{"formula": "Ga3Al3Te2SeS3", "sg": "P31m", "xc": "M06-SX", "remark": "doubtful: it includes the strain energy of another functional's geometry", "ΔH_mix relative to GaAlTeS (P3m1) and GaAlSeS (P3m1) [meV atom⁻¹]": -1.432}